Computed values

bare Ge(100) in the p(2×2) buckled-dimer reconstruction, Si atom (in H8NSi3; bonded to 3 H and N; Si-N 1.75 Å) of reacted trisilylamine (split into H8NSi3 (on Ge) and H (on Ge)), surface coverage 0.78 nm⁻² by r2SCAN on r2SCAN+rVV10 geometries (remark: other products may be lower) → Si Bader charge (ground state) 2.71 e, q_Bader(Si) with the core hole (hole charge included) 2.04 e, gain in QTAIM electron population of the adsorbate due to the core hole (exaggerates the charge transfer) 0.26
NiAl(110) + 17.3 N/nm² (adsorbed on the bare surface), 0.92 nm² surface cell by r2SCAN+rVV10 (remark: a rebuilt layer, which a real surface needn't reach; from a provisional projection) → avg. ICOHP (Al–Ni back bonds, intact), before modification, surface Al binding 4 added N -1.40 eV, ⟨ICOHP⟩ of intact Al–Ni backbonds, after modification, surface Al with 4 added N -0.45 eV